First-principles data

According to RPBE on r2SCAN geometries, Pt migration by the vacancy mechanism in TaSi2 (space group P6222) (on Ta's site, paired with a vacancy of Ta, rich limits set by the pure elements or spontaneous vacancies, ignoring other compounds) (remark: the same calculation in r2SCAN missed its lab check; an upper bound; diffusion in real samples may be far faster) has a Q with thermal equilibrium vacancies (Ta-rich limit) of 8.05 eV and a Q with thermal equilibrium vacancies (Si-rich limit) of 6.72 eV.
At the r2SCAN level, R3m-structured InGaZnO$_{4}$ with 7.7×10²⁰ Sb atoms per cubic centimeter in place of 6.25% of its In atoms (crystal with Ga and Zn in separate layers, periodic array of neutral dopants, at the undoped r2SCAN lattice, site symmetry 3m) (remark: not checked against measurements) shows an average distance from Sb to its nearest neighbors of 2.251 Å, a distance from Sb to its closest neighboring atom of 2.203 Å, a longest Sb nearest-neighbor bond length of 2.299 Å, a distance of Sb from the ideal lattice position of 0.14 Å and an average distance from the original host atom to its nearest neighbors before substitution of 2.188 Å.
According to r2SCAN+rVV10, adsorbed F on the (2×1)-reconstructed Ge(100) surface with each dimer atom capped by one H (surface concentration 0.78E14 cm-2) (remark: a bond of the surface opens) has an E$_{def}$(surface) of 1.81 eV, an interaction energy of the strained adsorbate and surface in the distortion/interaction analysis of -4.99 eV, an adsorption energy contribution from nonlocal vdW correlation of -0.06 eV, an adsorption ΔZPE of 0.05 eV and a highest-frequency harmonic mode of the adsorbate of 599 cm⁻¹.
At the PBEsol + Landauer transport level, the Σ51 (551)[1-10] symmetric tilt grain boundary in CsCl-type RhAl (remark: the same calculation in r2SCAN missed its lab check on pure metals' clean boundaries) shows a specific resistance (resistance × area) of 2.74 fΩ m², a mean electron reflectivity of 53.7 % and a conductance per area from the Landauer formula of 0.1963 ×10¹⁵ S/m².
At the ωB97M-V/SMD//B3LYP-D4 level, the fourth transition state in the aqueous cleavage of the Si-N bond of Si(NH2)2F-NHSiH3 (a cluster model of silicon nitride) by F⁻ (6 further explicit waters, etchant at 1 mol/L, associative path; at this point: 2 H transfers) shows a Wiberg bond index of the Si–N bond to the leaving group of 0.77, an intrinsic atomic orbital partial charge on the central silicon atom of 1.82 e and a partial charge on the leaving nitrogen from intrinsic atomic orbital analysis of -1.18 e.
According to ωB97M-V with measured sublimation enthalpies, the reaction 1/2 [Al(CH3)2Cl]2(g) + 1/3 [CuCl]3(g) → Cu(s) + Al(CH3)Cl2(g) + CH3(g) (remark: this method missed its lab check) has a Δ$_{r}$H(298 K) of 1.33 eV.
At the a collision-limit estimate on ωB97M(2)//PBE0-D3(BJ) level, the gas-phase reaction In(NHMe)3 → In(NHMe)2 + NHMe (remark: not checked against measurements) shows a log10 of the upper limit to the high-pressure-limit rate constant (s⁻¹) at 200 °C of -10.3, a log10 of the upper limit to the high-pressure-limit rate constant (s⁻¹) at 300 °C of -5.1 and a log10 of the upper limit to the high-pressure-limit rate constant (s⁻¹) at 400 °C of -1.5.
At the ωB97M-V/C-PCM//B3LYP-D4 with no outer waters and a literature proton hydration energy level, the addition of H$_{2}$O to [Si(C$_{6}$H$_{4}$O$_{2}$)$_{2}$(OH)]⁻ with loss of H⁺ to form [Si(C$_{6}$H$_{4}$O$_{2}$)$_{2}$(OH)$_{2}$]²⁻ in aqueous media (ligand, in any protonation state: catecholate) (remark: the same calculation in ωB97M-V/SMD missed its lab check) shows a negative base-10 logarithm of the acid dissociation constant at 25 °C of 16.6.
According to r2SCAN+rVV10, clean In$_{0.5}$Ga$_{0.5}$As(110) with adsorbed PH$_{3}$ (intact molecule, surface coverage 0.69 nm^-2) (remark: this method missed its lab check; the alloy is an ordered stand-in) has a binding energy to the surface (negative if bound) of -0.80 eV.
At the r2SCAN level, Bi-doped SiGe (F-43m, 7.3×10²⁰ cm⁻³, 3.12% of Ge sites substituted) (ordered alloy host at its undoped r2SCAN lattice constants, with a periodic neutral impurity array) (remark: the same calculation in HSE06 missed its lab check) shows a change in the electron optical mass on including SOC (rigid bands of the undoped host filled with as many electrons) of 0.0 %.
At the rev-vdW-DF2 level, a single Ni adatom on θ-TaN(0001), with a full layer of NH in the places of the next N (remark: an idealized termination) shows a nearest-neighbor N distance at the lowest-energy site of 1.89 Å, an elevation above the unadsorbed surface's outermost atom at the energetically lowest site of -0.26 Å, a Bader charge q in the most favorable site of 0.46 e and an absolute Hirshfeld spin moment of the adatom at its most stable site of 0.68 Bohr magnetons.
According to PBE0-D3(BJ)//ωB97X-D3(BJ), the loss of H⁻ from SiH$_{2}$(SH) on gas-phase electron attachment to leave neutral SiH(SH) (remark: not checked against measurements) has a thermodynamic threshold (T = 0 K) of 1.76 eV.
According to HSE06-D3(BJ)//r2SCAN+rVV10, the reaction O-[C4H12NSi]* + HfCp2Me2 → O-Hf(C5H5)2Me* + [C4H12NSi]Me (HfCp2Me2 = bis(cyclopentadienyl)dimethylhafnium) at a full inhibitor layer of bis(dimethylamino)dimethylsilane (bound by SiMe2(NMe2)2 + H* → SiC4H12N* + C2H7N; 2.1 per nm²) on amorphous SiO$_{2}$ with 4.1 OH/nm² (A = 1.45 nm² per cell) (remark: not checked against measurements; one patch of a glass that a learned potential made; the slab has a lower form) has a reaction energy with the products still adsorbed, referenced to the separated reactants of -1.04 eV and a reaction energy including product desorption, relative to the separated reactants of -0.37 eV.
According to LAK on r2SCAN geometries, an O atom (bonded to 2 In and 1 Zn; 2.66 Å from the defect) at interstitial H (charge -1; as H on metal; nearest metals Zn at 1.7 Å, In at 1.9 Å, Zn at 2.3 Å, Zn at 2.9 Å and Ga at 3.1 Å) in a-In–Ga–Zn–O with cation ratio In:Ga:Zn = 1:1:2 (remark: such values missed their lab check; a learned potential made the glass; usually not the lowest form at this charge; includes a lasting rearrangement of the glass) has a C_Q(¹⁷O) of 4.13 MHz.
According to r2SCAN+rVV10, tetragonal (P42/nmc) HfO$_{2}$ co-doped with Al on 6.25% and Si on 3.12% of the cation sites, with compensating vacancies on 1.56% of the O sites (zero stress, one Hf$_{29}$Al$_{2}$SiO$_{63}$ special quasirandom structure (SQS)) (remark: the tetragonal cell is distorted, and is tetragonal only on average) has a volume/cation of 32.78 Å³.
At the RPBE//rev-vdW-DF2 level, CH$_{3}$CNHCH$_{3}$* dissociation to CH$_{3}$CNHCH$_{2}$* + H* at the (10$\bar{1}$5) surface of ruthenium shows a forward activation barrier from the adsorbed reactant of 0.91 eV.
At the HSE06 (partly with r2SCAN force constants) + T-matrix and Boltzmann transport level, interstitial Si ($\mathrm{Si_{i}}$) in corundum (Al$_{2}$O$_{3}$) (+4 charge state, excluding phonon scattering by free carriers, isotropic average) (remark: the same calculation in r2SCAN missed its lab check on dopants that give free carriers; the defect's scattering is probably a little low) shows a lattice thermal conductivity at 300 K for a defect concentration of 1 × 10¹⁷ cm⁻³ of 37.3 W/m·K, a lattice component of the thermal conductivity at 300 K with 1 × 10¹⁸ defects per cm³ of 37.1 W/m·K, a lattice thermal conductivity κ$_{l}$ (300 K, 1e19 defects/cm³) of 35.5 W/m·K, a lattice thermal conductivity at 300 K for a defect concentration of 1 × 10²⁰ cm⁻³ of 26.8 W/m·K and a phononic thermal conductivity at 300 K with 1 × 10²¹ defects per cubic centimetre of 13.5 W/m·K.
According to r2SCAN, a Li atom occupying a Zn lattice site ($\mathrm{Li_{Zn}}$) in GaInZnO$_{4}$ (space group R3m) has a number of unpaired electrons in the +2 charge state of 1, a number of unpaired electrons in the +1 charge state of 0.0, a number of unpaired electrons in the 0 charge state of 1 and a number of unpaired electrons in the -1 charge state of 0.0.
At the PBEsol ΔSCF on r2SCAN+rVV10 geometries level, a surface Zr atom (bonded to 6 O, and to F of the adsorbate; 1.7 Å below the adsorbate-free surface's top heavy atom) beside reacted HF (split into F (on Zr) and H (on O)) on hydroxylated monoclinic ZrO2(-111), with 4.5 bridging OH per nm² (coverage 0.75 per nm²) (remark: its lab check passed, but had no case like this; its calibration, in a metal, may not carry over; other products may be lower; less sure for a transition metal in a compound) shows a binding energy E$_{b}$ of the zirconium 3d5/2 level with respect to the vacuum level of the surface without adsorbates (calibrated to one measured line) of 185.95 eV.
At the a collision-limit estimate on r2SCAN-D4//PBE0-D3(BJ) level, the gas-phase reaction In(thd) → In + thd (thd: 2,2,6,6-tetramethyl-3,5-heptanedionato) (remark: not checked against measurements; spin-orbit coupling is treated only roughly) shows a log10 of the upper limit to the high-pressure-limit rate constant (s⁻¹) at 200 °C of -24.2, a log10 of the upper limit to the high-pressure-limit rate constant (s⁻¹) at 300 °C of -16.9 and a log10 of the upper limit to the high-pressure-limit rate constant (s⁻¹) at 400 °C of -11.7.
At the ωB97M-V//ωB97X-D3(BJ) level, gaseous RuCl(CO)⁺ (cation of: carbonylchlororuthenium) shows a multiplicity of the most stable spin state of 3.
At the r2SCAN on HSE06 geometries level, Cu on Ga's site in wurtzite GaN (space group P63mc) (charge -1, spin 1/2, about Cs symmetry, nucleus: Ga with 4 N at 1.92 to 1.97 Å, 3.14 Å from the atom with the most spin, mean of 2 alike) (remark: the isotropic part lacks core polarization; in a test radical the isotropic part was over 25% off the all-electron value) shows a ⁶⁹Ga isotropic hyperfine coupling of -31.1 MHz and an anisotropic part (A∥ − a$_{iso}$)/2 of the ⁶⁹Ga hyperfine interaction of 0.74 MHz.
At the ωB97M-V//ωB97X-D3(BJ) level, gaseous SiF(OiPr) (name: fluoro(isopropoxo)silicon) (remark: not checked against measurements; the ion is at best metastable) shows an electron affinity E(optimized neutral) − E(optimized anion) of -0.10 eV.
According to r2SCAN, an In atom (bonded to 5 O; to 6 O without the defect; 2.20 Å from the defect) at an O vacancy (charge +2; the missing O was bonded to 2 In and 1 Ga; nearest metals In at 2.2 Å, In at 2.2 Å, Ga at 2.3 Å, Ga at 3.5 Å and Ga at 3.5 Å) in amorphous indium gallium oxide with an atomic In:Ga ratio of 1:1 (remark: not checked against measurements; a learned potential made the glass; without the cell's charged background, about 0.2 eV higher per unit of positive charge; with the core hole its sign may differ) has an In 1s BE shift (initial state only) vs. mean In BE of the defect-free film of 0.16 eV and a change in the atom's initial-state In 1s binding energy on introducing the defect of 0.43 eV.
At the r2SCAN+rVV10 level, the band of the Ge-B stretch of BH2 bonded to two Ge (mixed with the skeletal bend at Ge bonded to B, Ge and two Si; the lower in wavenumber of 2 such; one mode per cell) at the reacting site after the step BH3(g) → BH2* + H* (at the two atoms of one dimer (bare Ge and bare Ge)) on clean Si(001)-2×1 (2.4 nm² cell) (remark: the product may have lower forms) shows a harmonic frequency of 331 cm⁻¹ and an ω$_{harm}$ (D in place of H) of 308 cm⁻¹.
According to ωB97M-V//ωB97X-D3(BJ), the SiCl$_{2}$Br⁻ + Cl dissociation channel of electron attachment to an isolated SiCl$_{3}$Br molecule (remark: not checked against measurements) has a thermodynamic threshold (T = 0 K) of 1.58 eV.
At the ωB97M-V//ωB97X-D3(BJ) level, gaseous Ta(NtBu)Br⁻ (anion of: bromo(tert-butylimido)tantalum) shows a multiplicity of the most stable spin state of 2.
According to TASK on r2SCAN geometries, Si (Fd-3m) doped with 1.56 at.% substitutional In (7.7×10²⁰ cm⁻³) (periodically doped with neutral impurities, r2SCAN cell parameters from before doping, excluding SOC) (remark: not checked against measurements) has an energy of the VBM above the Fermi level for the undoped host at the same hole concentration, assuming rigid bands of 0.290 eV and a DOS at the Fermi level in the rigid-band approximation (undoped host, same hole density) of 4.2e+21 per eV per cm³.
According to r2SCAN-D4/SMD//B3LYP-D4 with no outer waters, the aqueous conversion of [In(HPO4)(H2O)5]⁺ (octahedral, singlet, ligand bound by 1 phosphoryl O, protonated at phosphoryl O) to [In(HPO4)(H2O)4]⁺ (octahedral, singlet, ligand bound by 2 phosphoryl O, protonated at phosphoryl O) (balanced by liquid water; ligand, in any protonation state: phosphate) (remark: not checked against measurements) has a standard Gibbs free energy change at 25 °C of 20.4 kJ/mol.
According to HISS, O-vacancy defect in a-In-Ga-Zn-O of metal composition In:Ga:Zn = 1:4:1 (atomic) (mean across samples) (remark: a learned potential made the glass; not checked against measurements) has a depth of the thermodynamic transition level ε(+2/0) below the CBM, using the most stable site for each charge of 0.39 eV.
According to HSE06, interstitial H in amorphous In-Ga-Zn oxide (In:Ga:Zn = 2:2:1) (168-atom sample no. 1, Fermi level at the conduction band minimum, against ½H2) (remark: a learned potential made the glass; not checked against measurements) has a minimum formation energy among the sites for charge +1 of -0.95 eV and a lowest formation energy over sites at charge -1, considering only hydride configurations at -1 of 0.86 eV.
According to transition-state theory on optB88-vdW//r2SCAN+rVV10, bis(ethylcyclopentadienyl)ruthenium adsorbed on a full inhibitor layer of benzoic acid (bound by PhCOOH + NH2* → C7H5O2* + NH3; 4.3 per nm²), less one molecule per cell, on amorphous Si$_{3}$N$_{4}$ film surface with NH$_{2}$ and NH site densities of 4.3 and 4.3 nm⁻², respectively (surface cell area 1.16 nm², p = 10 Pa) (remark: not checked against measurements; one patch of a glass that a learned potential made; the slab has a lower form; with estimated vibrations) has a log10 of the fractional coverage of physisorbed or chemisorbed intact molecules in equilibrium with the gas at 250 °C, not counting reactions of -5.1.